Calculated properties

a free-standing (101) film of 4 cation layers cut from polar orthorhombic (Pca21) Hf0.5Zr0.5O2, polar axis c, Hf and Zr in alternate planes, 1×2 cell, with 1 × (O²⁻ added on the positive face and O²⁻ taken off on the negative face) per 74 Å² cell | r2SCAN+rVV10 (remark: not checked against measurements; it may have no barrier to the lower form; only metastable) | E_rel with respect to the lowest minimum located for this film 64 meV per cation | difference in vacuum energy level, positively poled face minus negatively poled face 0.02 eV